DFT results

PbCd4S3Se2 in C2/m, Mn substituting for Cd (next to 3 S and 3 Se), 1 in 12
functional: DFT-HSE06
cell length a: 13.21 angstrom
cell parameter along the b axis: 3.972 angstrom
c lattice constant: 9.793 angstrom
average distance from the dopant site to its 6 nearest neighbors: 2.736 angstrom
volumetric strain based on volume per atom: -0.620 %

InCoYLa in Cmc21
functional: DFT-r2SCAN
D(E) averaged from about 0.4 eV below to about 0.4 eV above E_F: 0.651 states/eV per atom
mixing energy relative to La2CoIn and Y2CoIn in the Cmcm structure: -3.717 meV per atom

Ga3B2As5 in Imm2, neutral Ga monovacancy (site 1 of 2), 70-atom cell
functional: DFT-r2SCAN
average outward relaxation of the first-neighbor shell around the defect: -0.245 angstrom
displacement d_max of the most displaced host atom: 0.395 angstrom

InGeGaTe3 in P3m1, neutral Te monovacancy (next to 3 Ga and 3 Ge), 24-atom cell
functional: MS0
D(E) averaged from about 0.4 eV below to about 0.4 eV above E_F: 0.383 states/eV per atom

Ni7Co4Fe in P-1, (001) face, 18.0 Å film
functional: DFT-PBEsol
D(E) averaged from about 0.2 eV below to about 0.2 eV above E_F: 1.097 states/eV per atom
spin polarization P close to the Fermi level: -69.73 %
largest atomic spin magnetic moment: 2.722 μ_B

Zn5Sc4Ca in P4/mmm
functional: BEEF-vdW
D(E) averaged from about 0.2 eV below to about 0.2 eV above E_F: 0.868 states/eV per atom

ThC, (001) film, about 8 Å thick, with Y for the outermost Th
functional: DFT-r2SCAN
calculated E_g: 0.0 eV

ScAsO3 in R3m
functional: DFT-HSE06
calculated E_g: 5.7 eV

magnesium boron nitride in P4/mmm, Cu-on-Mg substitution (5-fold site), 1 in 24
functional: EV93
largest atomic spin magnetic moment: 0.145 μ_B

Ir5Ta in Cmmm
functional: r2SCAN+rVV10
remark: doubtful: it includes the strain energy of another functional's geometry
formation enthalpy: -0.5 eV per atom

Cd3HgTe4 in I-42m, Bi substituting for Te, 1 in 16
functional: DFT-r2SCAN
remark: doubtful
total magnetic moment per cell: 0.333 μ_B
largest atomic spin magnetic moment: 0.092 μ_B

CrLi2Cl4 in C2/c, neutral Li monovacancy (6-fold site), 28-atom cell
functional: DFT-r2SCAN
remark: not the ground state
total magnetic moment per cell: 15 μ_B
largest atomic spin magnetic moment: 3.580 μ_B

Zn4VTi in P4/mmm
functional: PBEsol+SOC
D(E) averaged from about 0.2 eV below to about 0.2 eV above E_F: 0.569 states/eV per atom

NbNaK2Se4 in I-42m, (100) face, 12.0 Å film
functional: DFT-HSE06
ionisation energy: 6.1 eV

In5AuLa in P4/mmm, Al-on-In substitution (12-fold site), 1 in 20
functional: DFT-PBEsol
substitution energy E_sub: 0.3 eV

P2WO8 in P-3m1, sheet, 1 layer
functional: DFT-HSE06
calculated direct band gap: 2.895 eV